Crystal & Space group & System & Functional & Remark & Result & experiment \\
\hline
HfTeSe & - & sheet & DFT (PBE) & doubtful: differences from other cells or methods may come from unequal k-meshes, smearings or other settings & mean in-plane Young's modulus of the sheet 50.42 N/m & - \\
wurtzite aluminum nitride & - & neutral native aluminum interstitial, 36-atom host supercell & DFT (PBE) & doubtful: the moment doesn't fit the electron count, so bands are partly filled on this k-mesh & net spin moment of the cell 0.699 μB; largest spin moment on one atom 0.031 μB & - \\
monoclinic Al$_4$HfZrC$_5$ & No. 8 & - & DFT (PBE) & - & density of states within about 0.4 eV of the Fermi level 0.156 states/eV per atom & - \\
Hf3CN2 & I4/mmm & - & PET-OMAD-S (machine-learned potential) & - & elastic constant C44 134.6 GPa & - \\
inverse perovskite Ba$_3$PbO & - & - & HSE06 hybrid DFT & - & calculated band gap 0.00 eV & - \\
ScAlN2 & R3m & (11-20) surface, 6.6 Å film & DFT (PBE) & - & electron affinity 2.35 eV & - \\
SiPb & P63mc & Sb substituting for Pb, 1 in 18 & SevenNet-l3i5 (machine-learned potential) & - & substitution energy -0.68 eV & - \\
Y$_2$Te$_2$S & - & neutral sulfur-on-tellurium antisite in a sheet, 35-atom host supercell & DFT (PBE) & - & height between the outermost atoms 6.816 Å; mean outward shift of the defect site's first shell of neighbours -0.052 Å; largest shift of a host atom 0.060 Å & - \\
monoclinic In$_7$AlAs$_6$Sb$_2$ & No. 6 & neutral missing arsenic atom (site 6 of 6), 32-atom supercell, elemental reference states & r2SCAN meta-GGA & - & formation energy 2.64 eV & - \\
Fe3Co2Ni & P4/mmm & (110) surface, 8.1 Å film & DFT (PBE) & - & work function 4.77 eV & - \\
hexagonal MgAl$_2$TiN$_4$ & No. 187 & - & DFT (PBE) & - & formation energy -1.07 eV/atom & - \\
hexagonal HfOs$_2$ & No. 194 & titanium-on-hafnium substitution, 1 in every 12 substituted & r2SCAN meta-GGA & - & density of states within about 0.4 eV of the Fermi level 0.838 states/eV per atom & - \\
stishovite (silica) & - & (101) slab, slab thickness = 6.8 Å & DFT (PBEsol) & - & mean distance to the nearest neighbour 1.665 Å; distance between the film's outermost nuclei 6.284 Å; shortest distance between two atoms 1.627 Å & - \\
monoclinic Ga$_3$AsSbP & No. 8 & - & DFT (PBEsol) & - & formation energy -0.24 eV/atom & - \\
ThCo2Si2 & I4/mmm & Ga substituting for Si, 1 in 10 & r2SCAN meta-GGA & - & density of states within about 0.4 eV of the Fermi level 0.637 states/eV per atom; net spin moment of the cell 5.695 μB; largest spin moment on one atom 0.673 μB & - \\
SnSi3GeC3 & Cm & - & r2SCAN meta-GGA & - & volume 14.2 Å³/atom & - \\
orthorhombic SnGe$_2$Si$_{21}$ & No. 35 & - & DFT (PBE) & doubtful: the gap is so narrow that the bands may be inverted & hole mass (harmonic mean over directions) 0.245 m_e & - \\
hexagonal dihafnium sulfide & No. 194 & neutral missing hafnium atom, 24-atom host supercell & DFT (PBE) & doubtful & density of states within about 0.4 eV of the Fermi level 0.501 states/eV per atom & - \\
(111)-oriented L12 PtNi$_3$ surface & - & slab thickness = 8.4 Å & DFT (PBE) & - & work function 5.19 eV & - \\
tantalum tetratelluride & - & thin film exposing the (110) face, approx. thickness 9 Å, Se instead of the outermost Te & MS2 & - & calculated band gap 0.00 eV & - \\
monoclinic K$_4$AgAuBi$_2$ & No. 12 & - & r2SCAN meta-GGA & doubtful: it includes the strain energy of another functional's geometry & energy of mixing from K2AgBi and K2AuBi in the Cmcm structure -0.647 meV/atom & - \\
orthorhombic SnGeS$_2$ & No. 26 & two-dimensional structure, 1 ML & rev-vdW-DF2 & doubtful & ionization energy 5.19 eV & - \\
(001)-oriented monoclinic GeSi$_3$ surface & No. 10 & 6.7 Å layer with hydrogen surface passivation & revPBE & - & ionization energy 4.61 eV & - \\
tetragonal TiHfCN & No. 99 & - & DFT (PBEsol) & - & formation energy -1.48 eV/atom & - \\
Ge & P63/mmc & (0001) surface, 5.0 Å film & r2SCAN+SOC & doubtful: it includes the strain energy of another functional's geometry & surface energy 0.17 J/m2 & Ge (Fd-3m): surface energy = 1.06 J/m² ({111} implied) \\
orthorhombic WMoO$_6$ & No. 31 & - & DFT (PBE) & - & mean electron effective mass 0.82 m_e & - \\
rhombohedral MgZnO$_2$ & No. 166 & +1% biaxial strain in the (0001) plane ({111} of the parent cubic lattice) & DFT (PBE) & - & lattice constant a 3.072 Å; lattice constant c 14.73 Å & - \\
tetragonal Rb$_4$F$_2$BrCl & No. 83 & - & DFT (PBE) & - & density 3.350 g/cm³; mean distance to the nearest neighbour 2.945 Å; lattice constant a 7.949 Å; lattice constant c 3.884 Å; mean distance from Br to its 14 nearest neighbours 3.731 Å; mean distance from Cl to its 14 nearest neighbours 3.677 Å & - \\
platinum & - & thin film exposing the (111) face, approx. thickness 12 Å, Al instead of the outermost Pt & DFT (PBE) & - & work function 4.62 eV & - \\
(001)-oriented orthorhombic tantalum(V) nitride surface & - & slab thickness = 15.5 Å & DFT (PBE) & - & surface energy 1.63 J/m2 & - \\
(100)-oriented tetragonal Sc$_3$GaN$_4$ surface & No. 139 & slab thickness = 11.2 Å & r2SCAN meta-GGA & - & electron affinity 2.72 eV & - \\
(100)-oriented tetragonal LiBeAs surface & No. 129 & slab thickness = 9.4 Å & DFT-LDA & - & electron affinity 3.40 eV & - \\